TaAsO4 (space group P21/c) by DFT (r2SCAN) -> density 6.51 g/cm³, energy above competing phases 28 meV/atom, cohesive energy 5.96 eV/atom
Co2Ge3 (space group C2/c), (31-3) surface by DFT (r2SCAN) -> surface energy 1.27 J/m²
trigonal Sc$_2$HfN$_3$ (space group P$\bar{3}$m1) by DFT (r2SCAN) -> density 7.51 g/cm³, cohesive energy 6.95 eV/atom, states at Fermi level 0.173 per eV per atom
BaSr2TiO5 (space group P4/ncc) by r²SCAN+U -> shear modulus 48 GPa, Young's modulus 119 GPa